{"compound": "quartz (SiO2)", "space_group": "P3221, trigonal", "system": "C_O–S_O center", "method": "HSE06", "remark": "C_O–S_O(-2) has rearranged away from the named sites; shallow levels aren't counted", "lowest stable charge [e]": -2}
{"compound": "InGaZnO4", "space_group": "P2/m, monoclinic", "system": "Al_Zn–V_In center, ordered arrangement of the alloy atoms", "method": "HSE06", "remark": "Al_Zn–v_In can rearrange into a lower defect; shallow levels aren't counted", "lowest stable charge [e]": -2}
{"compound": "polar orthorhombic HfO2", "space_group": "Pca21, orthorhombic", "system": "Mg_Hf–Sc_Hf center", "method": "HSE06", "remark": "shallow levels aren't counted", "lowest stable charge [e]": -3}
{"compound": "α-Al2O3", "space_group": "R-3c", "system": "La on Al's site next to Zr on Al's site", "method": "HSE06", "remark": "some electrons of La_Al–Zr_Al(-2) may be the host's own; shallow levels aren't counted", "lowest stable charge [e]": -2}
{"compound": "GaN", "system": "Li_Ga–Be_i center", "method": "HSE06", "remark": "Li_Ga–Be_i(0) can rearrange into a lower defect; Li_Ga–Be_i(0) is lower with its parts further apart; Li_Ga–Be_i can rearrange into a lower defect; shallow levels aren't counted", "lowest stable charge [e]": 0}
{"compound": "monoclinic Ga2O3", "system": "C_O–Fe_Ga center", "method": "HSE06", "remark": "shallow levels aren't counted", "lowest stable charge [e]": -2}
{"compound": "4H-SiC", "system": "S_C–V_C center", "method": "HSE06", "remark": "shallow levels aren't counted", "lowest stable charge [e]": 0}
{"compound": "zincblende Si0.5Ge0.5", "space_group": "F-43m, cubic", "system": "P_Si–F_i center, ordered arrangement of the alloy atoms", "method": "HSE06", "remark": "shallow levels aren't counted", "lowest stable charge [e]": 0}
{"compound": "ordered Hf0.5Zr0.5O2", "space_group": "Pc, monoclinic", "system": "Sc_Hf–Si_Hf center, ordered arrangement of the alloy atoms", "method": "HSE06", "remark": "some electrons of Sc_Hf–Si_Hf(-3) may be the host's own; shallow levels aren't counted", "lowest stable charge [e]": -3}
{"compound": "c-In2O3", "system": "Zn_In–Zn_In center", "method": "HSE06", "remark": "shallow levels aren't counted", "lowest stable charge [e]": -2}
{"compound": "rutile (TiO2)", "system": "Nb_Ti–V_O center", "method": "HSE06", "remark": "sensitive to the host's soft mode; shallow levels aren't counted", "lowest stable charge [e]": 0}
{"compound": "Ge", "system": "Bi_Ge–O_i center", "method": "HSE06", "remark": "the host may rearrange around Bi_Ge–O_i(-1); shallow levels aren't counted", "lowest stable charge [e]": -1}